Simulation summary

rhodium silicide (Pnma, #62), dissolved Fe, rich limits set by the pure elements or spontaneous vacancies, ignoring other compounds by optB86b-vdW on r2SCAN geometries (remark: the same calculation in r2SCAN missed its lab check; this route is in doubt) → equilibrium activation energy Q for diffusion via Rh vacancies in the Rh-rich limit, measured from its lowest-energy site 5.19 eV, equilibrium activation energy Q for diffusion via Rh vacancies in the Si-rich limit, measured from its lowest-energy site 3.62 eV